Computed values

monoclinic hafnium(IV) oxide (P2₁/c, no. 14), (Si_Hf + Ca_Hf) complex, charge -1, spin 1/2, about C1 symmetry, nucleus: Hf with 7 O at 2.05 to 2.23 Å, 3.1 Å from the atom with the most spin by HSE06 (remark: this charge is never the stable one; the isotropic part lacks core polarization) => isotropic ¹⁷⁷Hf hyperfine coupling a -9.29 MHz, axial ¹⁷⁷Hf hyperfine coupling b (A∥ = a + 2b) -0.46 MHz